PBE+D3(BJ) predicts that HfTi4Se10 (P-3m1) (at 3 GPa) has a lattice constant a of 3.479 Å, a lattice constant c of 28.58 Å, a density of 6.429 g/cm³, a mean distance to the nearest neighbour of 2.549 Å, a shortest distance from Hf to its first shell of neighbours of 2.621 Å and a longest distance from Hf to its first shell of neighbours of 2.621 Å.

GGA-PBEsol gives TiTa2Co9 (P4/mmm) (at 2.5 GPa) a lattice constant a of 3.559 Å, a lattice constant c of 10.65 Å, a density of 11.58 g/cm³, a mean distance to the nearest neighbour of 2.500 Å, a shortest distance from Ta to its first shell of neighbours of 2.517 Å and a longest distance from Ta to its first shell of neighbours of 2.536 Å.

GGA-PBEsol predicts that Hf₂ZrTiSi₄ (Pm, monoclinic) (+1.5% biaxial strain in the (100) plane) has a lattice constant a of 5.135 Å, a lattice constant b of 3.784 Å, a lattice constant c of 6.877 Å, a density of 7.561 g/cm³, a mean distance to the nearest neighbour of 2.562 Å and a shortest distance from Hf to its first shell of neighbours of 2.649 Å.

GGA-PBE predicts that PrNi₂AsP (P4/nmm, tetragonal) has a lattice constant a of 4.150 Å and a lattice constant c of 9.353 Å.

GGA-PBEsol gives ordered Sc₀.₅In₀.₅N (R3̄m, rhombohedral) (-1.6% biaxial strain in the (0001) plane) a lattice constant a of 3.197 Å, a lattice constant c of 15.69 Å, a density of 6.737 g/cm³, a mean distance to the nearest neighbour of 2.243 Å, a shortest distance from In to its first shell of neighbours of 2.302 Å and a longest distance from In to its first shell of neighbours of 2.302 Å.

GGA-PBEsol gives wurtzite BeO (P6₃mc, hexagonal) (+3% uniaxial strain along [11-20]) a lattice constant a of 2.700 Å, a lattice constant c of 4.359 Å, a density of 2.963 g/cm³, a mean distance to the nearest neighbour of 1.647 Å, a shortest distance from O to its first shell of neighbours of 1.647 Å and a longest distance from O to its first shell of neighbours of 1.666 Å. As measured, unstrained BeO (alpha, hexagonal, P63mc) has a density of 3 g/cm³. As measured, unstrained BeO (hexagonal, P63mc) has a = 2.7, c = 4.39 Å.

GGA-PBEsol gives ordered SrGa₁.₅Al₂.₅ (P2, monoclinic) (at 2 GPa) a lattice constant a of 6.138 Å, a lattice constant b of 6.157 Å, a lattice constant c of 6.249 Å, a density of 4.168 g/cm³, a mean distance to the nearest neighbour of 2.714 Å and a shortest distance from Sr to its first shell of neighbours of 3.272 Å.

GGA-PBEsol predicts that Ti₄C₃ (R3̄m, rhombohedral) (-3% biaxial strain in the (10-10) plane) has a lattice constant a of 3.593 Å, a lattice constant c of 23.49 Å, a density of 4.472 g/cm³, a mean distance to the nearest neighbour of 2.042 Å, a shortest distance from C to its first shell of neighbours of 2.009 Å and a longest distance from C to its first shell of neighbours of 2.275 Å.

GGA-PBE gives ordered TiSe₀.₅S₀.₅ (Imm2, orthorhombic) (-1.5% biaxial strain in the (100) plane) a lattice constant a of 3.386 Å, a lattice constant b of 6.527 Å, a lattice constant c of 5.710 Å, a density of 5.441 g/cm³, a mean distance to the nearest neighbour of 2.514 Å and a shortest distance from Ti to its first shell of neighbours of 2.513 Å.

GGA-PBEsol predicts that InGa2As3 (Imm2) (+1% biaxial strain in the (010) plane) has a lattice constant a of 4.139 Å, a lattice constant b of 12.22 Å, a lattice constant c of 5.864 Å, a density of 5.363 g/cm³, a mean distance to the nearest neighbour of 2.484 Å and a shortest distance from As to its first shell of neighbours of 2.456 Å.

GGA-PBE gives Sc₂InAlN₄ (Cmmm, orthorhombic) a lattice constant a of 6.329 Å, a lattice constant b of 8.995 Å, a lattice constant c of 3.143 Å, a density of 5.341 g/cm³ and a mean distance to the nearest neighbour of 2.184 Å.

GGA-PBEsol gives ordered GaP₀.₆As₀.₄ (R3m, rhombohedral) (+0.5% uniaxial strain along [0001]) a lattice constant a of 3.903 Å, a lattice constant c of 48.09 Å, a density of 4.643 g/cm³, a mean distance to the nearest neighbour of 2.380 Å, a shortest distance from P to its first shell of neighbours of 2.359 Å and a longest distance from P to its first shell of neighbours of 2.381 Å.

PBE+D3(BJ) gives TlGaSeTe (P-6m2) (+1.5% biaxial strain in the (0001) plane) a lattice constant a of 4.187 Å, a lattice constant c of 16.20 Å, a density of 6.491 g/cm³, a mean distance to the nearest neighbour of 2.662 Å, a shortest distance from Tl to its first shell of neighbours of 2.741 Å and a longest distance from Tl to its first shell of neighbours of 2.864 Å.

PBE+U gives SrLa2Cr2O7 (I4/mmm) a lattice constant a of 3.947 Å and a lattice constant c of 20.31 Å.

PBE+D3(BJ) predicts that CoSnH3 (Cmcm) (-1.5% uniaxial strain along [001]) has a lattice constant a of 3.253 Å, a lattice constant b of 13.18 Å, a lattice constant c of 4.614 Å, a density of 6.066 g/cm³, a mean distance to the nearest neighbour of 1.480 Å and a shortest distance from H to its first shell of neighbours of 0.924 Å.

GGA-PBE predicts that CsMo₂N₆ (Fd3̄m, cubic) (at 7.5 GPa) has a lattice constant a of 10.41 Å, a density of 4.809 g/cm³, a mean distance to the nearest neighbour of 2.093 Å and a mean distance from the Mo site to its 6 nearest neighbours of 1.946 Å.